We ran r2SCAN meta-GGA on LuLi2GaS4 (I-4) and found that its average electron effective mass is 0.67 mₑ.
When Ac3LuO6 (#8) is calculated with r2SCAN meta-GGA, the average electron effective mass is 0.36 mₑ.
We ran r2SCAN meta-GGA on CdY2O4 (#63) and found that its average electron effective mass is 0.41 mₑ.
We ran DFT (PBEsol) on K2BaMgP2 (#115) and found that its average electron effective mass is 0.19 mₑ.
When ordered Sc0.5In0.5N (#65) is calculated with DFT (PBEsol), the average electron effective mass is 0.19 mₑ.
We ran PBEsol+D3(BJ) on Ga2SnI6 (#146) and found that its average electron effective mass is 0.64 mₑ.
We ran r²SCAN+rVV10 on MgSiP2O8 (#12) and found that its average electron effective mass is 0.47 mₑ.
We ran rVV10 on ScAs3S6 (#160) and found that its average electron effective mass is 0.23 mₑ.
We ran r2SCAN meta-GGA on Ca4PbTe5 (#139) and found that its average electron effective mass is 0.18 mₑ.
We ran optB88-vdW on NaAlP2Se3S3 (#1) and found that its average electron effective mass is 0.36 mₑ.
We ran SOGGA on SrScInSnO6 (R3) and found that its average electron effective mass is 0.32 mₑ.
We ran MS-B86bl on MgCd4Se2Te3 (#119) and found that its average electron effective mass is 0.10 mₑ.
When RbCsMgBr4 (#107) is calculated with TASK, the average electron effective mass is 0.49 mₑ.
We ran SG4 on BaSr2CaSeS3 (#6) (remark: doubtful) and found that its average electron effective mass is 0.41 mₑ.
We ran r2SCAN meta-GGA on Al2B6N5P3 (#156) (remark: doubtful) and found that its average electron effective mass is 0.66 mₑ.
We ran r2SCAN meta-GGA on Li2SrCaSb2 (P-3m1) and found that its average electron effective mass is 0.40 mₑ.